{"compound": "pristine Cu(111)", "system": "one impact of a neutral 50 eV Ar atom, θi = 0° from the normal, aim point 0.1 Å off the center of the widest top-layer gap, impact parameter b = 1.36 Å (top Cu) and 1.47 Å (top Cu), T_slab = 0 K, depth = 0 at the topmost host atom, positive downward", "method": "r2SCAN molecular dynamics", "remark": "one trajectory, not a mean", "Ek(slab) after 22.7 fs [eV]": 2.85, "Ek(slab) after 29.2 fs [eV]": 15.72, "Ek(slab) after 90.4 fs [eV]": 21.28, "Ek(slab) after 213.7 fs [eV]": 11.01, "Ek(slab) after 301.7 fs [eV]": 7.60, "Ek(slab) after 353 fs [eV]": 7.54}
{"compound": "cubic scandium(III) oxide", "space_group": "#206", "system": "antimony substitutional on scandium (Sb_Sc), substitutional 8a site bonded to 6 O, mean bond length at the site 2.12 Å, atoms exchanged with the pure elemental phases", "method": "HSE06 hybrid DFT", "remark": "a hybrid suits this metal reservoir poorly; not checked against measurements", "defect formation energy at mid-gap [eV]": 6.40, "preferred defect charge q with the electron chemical potential at mid-gap [e]": 2, "ΔEf(q = +2) with the Fermi energy at the VBM [eV]": 0.69, "ΔEf(q = 0) with the Fermi energy at the VBM [eV]": 7.66}
{"compound": "slab model of the tetragonal Hf0.5Zr0.5O2 (112) surface (P42/nmc, free-standing, 8 cation layers)", "system": "Miller indices referred to a 3.6 × 3.6 × 5.2 Å cell, alternating Hf and Zr planes, 3 HCl adsorbed per 37 Å² cell on each surface", "method": "PBEsol on r2SCAN+rVV10 geometries", "remark": "not checked against measurements", "energy of the parent bulk crystal relative to the bulk monoclinic (P21/c) phase [meV per cation]": 106.6}
{"compound": "low-density a-InGaZnO4 (ρ = 5.53 g/cm³)", "system": "In atom (neighbours O at 2.04, 2.05, 2.06, 2.15 and 2.62 Å; nearest metal In at 3.15 Å; 2.63 Å from the defect) at interstitial H (charge +1; as a hydroxyl; nearest metals Zn at 2.3 Å, Ga at 2.5 Å, In at 2.6 Å, Zn at 2.8 Å and In at 2.9 Å)", "method": "r2SCAN meta-GGA", "remark": "such values missed their lab check, which had only other elements; a learned potential made the glass; the sign means little, as η is near 1", "¹¹⁵In nuclear quadrupole coupling constant (C_Q) [MHz]": 261, "EFG asymmetry parameter η": 0.91}